First-principles data

When ordered W0.5Mo0.5 (Cmmm, #65) (+4.5% biaxial (010) strain at constant perpendicular cell length) is calculated with r2SCAN, the average DOS within approximately ±0.2 eV of the Fermi level is 0.504 states/eV per atom and the ⟨vF⟩ is 7.891 10⁵ m/s.

When ScIn3B3 (R3m, #160) is calculated with PBE, the average DOS within approximately ±0.2 eV of the Fermi level is 0.397 states/eV per atom.

When WNbS3Te (P3m1) (+2.4% biaxial strain in the (0001) plane) is calculated with r2SCAN, the average DOS within approximately ±0.2 eV of the Fermi level is 0.749 states/eV per atom.

When CrFeBi2 (P-3m1, #164) (at the lattice parameters of CrFeSb2) is calculated with LDA (remark: doubtful: the run may have ended in a false, metastable or unconverged electronic or spin state), the average DOS within approximately ±0.2 eV of the Fermi level is 1.971 states/eV per atom, the ⟨vF⟩ is 1.540 10⁵ m/s and the highest spin moment of any atom is 0.000 μ_B.

When YZnIn (Imma, #74) (uniaxially strained by -3% along [010]) is calculated with PBE, the average DOS within approximately ±0.2 eV of the Fermi level is 0.863 states/eV per atom, the E_strain is 6.859 meV per atom and the uniaxial stress (tension positive) is -2.974 GPa.

We ran PBEsol on WSiC2 (P3m1, #156) (under +1.5% shear between [1-100] and [0001]) and found that its average DOS within approximately ±0.2 eV of the Fermi level is 0.333 states/eV per atom, its E_strain is 0.400 meV per atom and its shearing stress (τ) is 0.788 GPa.

When Y2NbTe2S (P-3m1, #164) is calculated with LDA, the average DOS within approximately ±0.2 eV of the Fermi level is 0.793 states/eV per atom.

We ran vdW-DF-cx on NiSBr (Pmmn, #59) and found that its average DOS within approximately ±0.2 eV of the Fermi level is 0.584 states/eV per atom.

When AgGa2 (P4/mmm, #123) is calculated with r2SCAN, the average DOS within approximately ±0.2 eV of the Fermi level is 0.324 states/eV per atom and the ⟨vF⟩ is 10.06 10⁵ m/s.

We ran LAK on Ni3Cu3Sn2 (Amm2) (+2.4% biaxial strain in the (100) plane) and found that its average DOS within approximately ±0.2 eV of the Fermi level is 0.556 states/eV per atom, its E_strain is 7.961 meV per atom and its mean in-plane normal stress in the tension-positive convention is 4.111 GPa.

When ordered CdS0.5Se0.5 (Amm2, #38) is calculated with rVV10 (remark: doubtful), the average DOS within approximately ±0.2 eV of the Fermi level is 0.057 states/eV per atom.

We ran PBE on MnP-type PtGe and found that its average DOS within approximately ±0.2 eV of the Fermi level is 0.244 states/eV per atom.

When Hg2Sb2Te5 (P-3m1) (+2% biaxial strain in the (0001) plane, other dimensions held) is calculated with LDA (remark: doubtful), the average DOS within approximately ±0.2 eV of the Fermi level is 0.248 states/eV per atom.

When Ti4CdSnC2 (P-6m2, #187) ((0001) biaxial strain, ε = +2.4%) is calculated with rSCAN, the average DOS within approximately ±0.2 eV of the Fermi level is 0.361 states/eV per atom.

When Ca2TiNbO6 (P4/mmm, #123) (at the lattice parameters of Sr2TiNbO6) is calculated with LAK, the average DOS within approximately ±0.2 eV of the Fermi level is 0.225 states/eV per atom.

We ran r²SCAN+D3(BJ) on delta1-MoN and found that its average DOS within approximately ±0.2 eV of the Fermi level is 0.526 states/eV per atom, its ⟨vF⟩ is 6.506 10⁵ m/s and its total-energy difference E − E_P63mc is 107.4 meV per atom.

We ran PBE on NbMoO5 (I4mm, #107) and found that its average DOS within approximately ±0.2 eV of the Fermi level is 0.292 states/eV per atom.

When monoclinic Ni3Se4 is calculated with PBE, the average DOS within approximately ±0.2 eV of the Fermi level is 0.581 states/eV per atom.

We ran PBEsol on NiCuSn2 (P-6m2, #187) and found that its average DOS within approximately ±0.2 eV of the Fermi level is 0.374 states/eV per atom.

We ran r2SCAN on ordered PdNiGe0.5Si1.5 (Pm, #6) and found that its average DOS within approximately ±0.2 eV of the Fermi level is 0.267 states/eV per atom.

When ZrTiSi2 (Pmm2) is calculated with LDA, the average DOS within approximately ±0.2 eV of the Fermi level is 0.501 states/eV per atom, the ⟨vF⟩ is 4.732 10⁵ m/s, the VRH shear modulus G is 45.78 GPa, the E_Hill is 123.3 GPa, the VRH Poisson's ratio is 0.346 and the polycrystalline P-wave velocity is 6.099 km/s.

When FeSi (P213) (on the lattice of RuSi) is calculated with PBE, the average DOS within approximately ±0.2 eV of the Fermi level is 0.867 states/eV per atom, the spin polarization near the Fermi level is -76.51 % and the highest spin moment of any atom is 1.193 μ_B.

We ran PBE on Li2CaSnO4 (P-3m1, #164) (remark: doubtful) and found that its average DOS within approximately ±0.2 eV of the Fermi level is 0.147 states/eV per atom.

We ran PBE on TaRu2 (Fd-3m, #227) and found that its average DOS within approximately ±0.2 eV of the Fermi level is 1.189 states/eV per atom.

When SnGe6C (P3m1, #156) is calculated with PBEsol, the average DOS within approximately ±0.2 eV of the Fermi level is 0.064 states/eV per atom.

When HfNb2MoN4 (Cm, #8) (uniaxially strained by -0.75% along [001]) is calculated with PBE, the average DOS within approximately ±0.2 eV of the Fermi level is 0.325 states/eV per atom, the E_strain is 0.858 meV per atom and the uniaxial stress (tension positive) is -3.317 GPa.

When ordered Sn0.125Si0.375Ge0.5 (R3m, #160) (-3.6% biaxial (10-10) strain at constant perpendicular cell length) is calculated with PBEsol, the average DOS within approximately ±0.2 eV of the Fermi level is 0.075 states/eV per atom, the E_strain is 34.88 meV per atom and the mean in-plane normal stress in the tension-positive convention is -7.056 GPa.

We ran PBE on PdCuNiSn (F-43m, #216) and found that its average DOS within approximately ±0.2 eV of the Fermi level is 0.541 states/eV per atom and its ⟨vF⟩ is 6.540 10⁵ m/s.

We ran LDA on Hf3S3Te2Se (P31m, #157) (uniaxially strained by +2% along [11-20]) (remark: doubtful) and found that its average DOS within approximately ±0.2 eV of the Fermi level is 0.095 states/eV per atom.

When D022 NbAl3 (under +1.5% shear between [110] and [001]) is calculated with PW91, the average DOS within approximately ±0.2 eV of the Fermi level is 0.131 states/eV per atom.

When ordered Sn0.2Ge0.2Si0.6 (R3m, #160) ((0001) biaxial strain, ε = +2%) is calculated with SCAN, the average DOS within approximately ±0.2 eV of the Fermi level is 0.028 states/eV per atom.

When ordered In0.5Al0.5P0.5Sb0.5 (P3m1, #156) ((10-10) biaxial strain, ε = +2%) is calculated with PBEsol, the average DOS within approximately ±0.2 eV of the Fermi level is 0.102 states/eV per atom.